Computed values

- bare, unpassivated amorphous Al2O3, surface Al atom (bonded to 4 O, and to O of the adsorbate; 1.1 Å below the adsorbate-free surface's top heavy atom) beside intact adsorbed MeOH, adsorbate coverage of 0.90 per nm²: r2SCAN+rVV10 (remark: one small patch, and a learned potential made the glass; at best metastable, as a reacted form is lower) shortest bond length Al-O 1.73 Å, longest bond length Al-O 1.90 Å, bond length Al-O (to the adsorbate) 1.93 Å
- In on Si's site with added H near the interface of pseudomorphic Si0.75Ge0.25 on Si(001), at a depth of 3.4 Å in the Si0.75Ge0.25 from interface 1: TASK (remark: one site in one model; one charge is only metastable; the passivant doesn't stay bonded at the defect; the same calculation in HSE06 missed its lab check) transition level above valence band of Si0.75Ge0.25 (0/-2) 1.14 eV